[r²SCAN] the Σ3 (110)/(114)[1-10] asymmetric tilt grain boundary in fluorite NiSi2: shortest Ni-Ni distance = 2.42 Å, shortest Ni-Si distance = 2.20 Å, shortest Si-Si distance = 2.36 Å
[r²SCAN] NiSi (211) twin boundary (MnP type): shortest Ni-Ni distance = 2.56 Å, shortest Ni-Si distance = 2.23 Å, shortest Si-Si distance = 2.41 Å